Formula  Space group  Theory  Result
SrCuF6  R-3m  r2SCAN meta-GGA  unscreened Drude ħω_p 1.70 eV; minimum principal-axis bare plasma energy ħω_p,min 1.42 eV; lowest plasmon energy 1.07 eV; optical transparency window width ΔE above the plasmon 0.13 eV; solar absorptance α_s (opaque) 80 %; light transmittance τ_v of a 10 nm layer 75 %
Rb2KCeCl8  P-1  HSE06 hybrid DFT  calculated band gap 2.33 eV
Ag5GaSn  C2/c  r2SCAN meta-GGA  mean Bader basin volume V_Bader of Ag 18.1 Å³; mean Bader basin volume V_Bader of Ga 16.0 Å³; mean Bader basin volume V_Bader of Sn 21.8 Å³
RbKPb2F6  Amm2  HSE06 hybrid DFT  calculated band gap 4.56 eV
Rb2KMg2F7  I4/mmm  r2SCAN + SOC  valence-band spin splitting 0.00 meV; α (VB spin splitting) 0.00 eV Å; conduction band spin-splitting energy 0.00 meV; k-linear conduction-band spin-splitting coefficient 0.00 eV Å
elemental bismuth  Im-3m  r2SCAN+rVV10  lightness (L*) 91; a* coordinate in CIELAB color space 1; CIELAB b* 5; chroma C* 5
Ba2TeSe2  I4/mmm  r2SCAN+rVV10  Te–Se nearest-neighbor distance 2.84 Å; Ba–Se nearest-neighbor distance 3.26 Å
V2MoB6  P6/mmm  r2SCAN meta-GGA  average interband ε₂ between 800 and 2500 nm 48
CsMgAsO4·6H2O  F-43m  r2SCAN shifted to the HSE06 gap  long-wavelength refractive index 1.51; electronic dielectric constant 2.29; refractive index at 589 nm 1.53; Abbe coefficient 67; lowest photon energy with direct absorption coefficient α_dir ≥ 1 μm⁻¹ 6.97 eV; calculated blueshift of the absorption onset from the bandgap 0.80 eV
C5H10Cl2CuN4  P-1  r2SCAN+rVV10 shifted to the HSE06 gap  lowest photon energy with direct absorption coefficient α_dir ≥ 1 μm⁻¹ 3.93 eV; calculated blueshift of the absorption onset from the bandgap 0.80 eV; lowest photon energy with direct absorption coefficient α_dir ≥ 10 μm⁻¹ 4.19 eV; coefficient of direct absorption for 589 nm light 0.00 per μm; maximum theoretical PV efficiency for a 0.5-micrometer-thick absorber (direct absorption only) 0.5 %
Rb3AmF8  I4/mmm  r2SCAN meta-GGA  total magnetic moment per atom 0.33 Bohr magnetons per atom
YPt2Si2  Fmmm  r2SCAN meta-GGA  unscreened Drude ħω_p 5.11 eV; minimum principal-axis bare plasma energy ħω_p,min 3.83 eV; lowest plasmon energy 16.78 eV; quasi-static Q_LSPR (−ε_1/ε_2) at 633 nm 0.04; solar absorptance α_s (opaque) 42 %; light transmittance τ_v of a 10 nm layer 29 %